NTi(110) surface, 4.5 Å thin film by PBE → D(E) averaged from about 0.2 eV below to about 0.2 eV above E_F 0.574 states/eV per atom
SeTeZr [R3m, #160] by LDA+SOC (remark: doubtful) → D(E) averaged from about 0.2 eV below to about 0.2 eV above E_F 0.401 states/eV per atom
Cu, (111) thin film, thickness ≈ 10 Å, Ir substituted for the outermost Cu by PBEsol → D(E) averaged from about 0.2 eV below to about 0.2 eV above E_F 0.793 states/eV per atom
GeMn(001) surface [P2₁3, #198], 4.7 Å thin film by rSCAN → D(E) averaged from about 0.2 eV below to about 0.2 eV above E_F 0.492 states/eV per atom, electron spin polarization in an energy window around E_F 16.60 %, largest on-site spin moment 3.189 μ_B
beta-AuSe(010) surface, 3.8 Å thin film by r²SCAN → D(E) averaged from about 0.2 eV below to about 0.2 eV above E_F 0.201 states/eV per atom
Si₂V(001) surface [Fddd, #70], 12.5 Å thin film by PBE → D(E) averaged from about 0.2 eV below to about 0.2 eV above E_F 0.725 states/eV per atom
AgInTi₂(110) surface [P4mm, #99], 7.0 Å thin film by optB88-vdW → D(E) averaged from about 0.2 eV below to about 0.2 eV above E_F 1.427 states/eV per atom
hexagonal close-packed Pb(10-10) surface, 12.0 Å thin film by r²SCAN (remark: doubtful) → D(E) averaged from about 0.2 eV below to about 0.2 eV above E_F 0.491 states/eV per atom
Si2CGe [P3m1], (11-20) surface, 8.6 Å film by PBEsol → D(E) averaged from about 0.2 eV below to about 0.2 eV above E_F 0.180 states/eV per atom
Pd [Fm-3m], (111) surface, 13.7 Å film by optB88-vdW → D(E) averaged from about 0.2 eV below to about 0.2 eV above E_F 2.297 states/eV per atom
Ag₃Pd(11-20) surface [P-6m2, #187], 7.0 Å thin film by PBEsol → D(E) averaged from about 0.2 eV below to about 0.2 eV above E_F 0.448 states/eV per atom
CaSi₂, (11-20) thin film, approximately 8 Å thick by PBEsol → D(E) averaged from about 0.2 eV below to about 0.2 eV above E_F 0.338 states/eV per atom
Ba₂N(11-20) surface [R-3m, #166], 11.8 Å thin film by r²SCAN → D(E) averaged from about 0.2 eV below to about 0.2 eV above E_F 0.365 states/eV per atom
rock salt CV(001) surface [Fm-3m, #225], 10.3 Å thin film by r²SCAN → D(E) averaged from about 0.2 eV below to about 0.2 eV above E_F 0.540 states/eV per atom
Fe(111) surface [Fm-3m, #225], 9.8 Å thin film by PBE (remark: doubtful) → D(E) averaged from about 0.2 eV below to about 0.2 eV above E_F 1.796 states/eV per atom
Ru2Al3, (001) film, about 7 Å thick, with Cu for the outermost Al by PBE → D(E) averaged from about 0.2 eV below to about 0.2 eV above E_F 1.117 states/eV per atom
face-centered cubic Ru(111) surface, 6.5 Å thin film by r2SCAN+rVV10 → D(E) averaged from about 0.2 eV below to about 0.2 eV above E_F 0.903 states/eV per atom
CTaTi(11-20) surface [R3m, #160], 7.7 Å thin film by PBEsol → D(E) averaged from about 0.2 eV below to about 0.2 eV above E_F 0.910 states/eV per atom
GeSTe₃ [Cm, #8], free-standing 2D crystal, 2-layer-thick film by LDA → D(E) averaged from about 0.2 eV below to about 0.2 eV above E_F 0.302 states/eV per atom
BaMgSi(100) surface [P4/nmm, #129], 11.5 Å thin film by PBEsol → D(E) averaged from about 0.2 eV below to about 0.2 eV above E_F 0.326 states/eV per atom
AgMg₂, (001) thin film, approximately 10 Å thick by PBEsol → D(E) averaged from about 0.2 eV below to about 0.2 eV above E_F 0.321 states/eV per atom
Ge₂Hf₃(100) surface [P4/mbm, #127], 7.1 Å thin film by PBEsol → D(E) averaged from about 0.2 eV below to about 0.2 eV above E_F 1.075 states/eV per atom
ordered Ga₀.₅Al₀.₅Sb(010) surface [Cm, #8], 5.6 Å thin film by r²SCAN (remark: doubtful) → D(E) averaged from about 0.2 eV below to about 0.2 eV above E_F 0.331 states/eV per atom
MoN₂Ti [P-6m2, #187] by r²SCAN → D(E) averaged from about 0.2 eV below to about 0.2 eV above E_F 0.399 states/eV per atom, average Fermi velocity 4.667 10⁵ m/s
ordered WSe₀.₂₅Te₁.₇₅ [Pm, #6], free-standing 2D crystal, 2-layer-thick film by LDA → D(E) averaged from about 0.2 eV below to about 0.2 eV above E_F 0.223 states/eV per atom
SrHg [Pm-3m], (110) surface, 11.4 Å film by RPBE → D(E) averaged from about 0.2 eV below to about 0.2 eV above E_F 0.669 states/eV per atom
Ca₂N₂W(010) surface [C2/m, #12], 5.2 Å thin film by RPBE → D(E) averaged from about 0.2 eV below to about 0.2 eV above E_F 0.447 states/eV per atom
CNNb₂(100) surface [Imm2, #44], 7.5 Å thin film by r²SCAN → D(E) averaged from about 0.2 eV below to about 0.2 eV above E_F 0.676 states/eV per atom
CTa₂, (10-10) thin film, thickness ≈ 8 Å, V substituted for the outermost Ta by PBE → D(E) averaged from about 0.2 eV below to about 0.2 eV above E_F 0.690 states/eV per atom, electron spin polarization in an energy window around E_F 21.53 %, largest on-site spin moment 1.278 μ_B
ordered NiGe₀.₅Si₀.₅ [P2₁, #4] by PBE → D(E) averaged from about 0.2 eV below to about 0.2 eV above E_F 0.367 states/eV per atom
SiTi(010) surface [Cmmm, #65], 16.4 Å thin film by LDA → D(E) averaged from about 0.2 eV below to about 0.2 eV above E_F 0.633 states/eV per atom
CoMoTa₂(110) surface [Fm-3m, #225], 4.5 Å thin film by LDA → D(E) averaged from about 0.2 eV below to about 0.2 eV above E_F 1.308 states/eV per atom, largest on-site spin moment 0.002 μ_B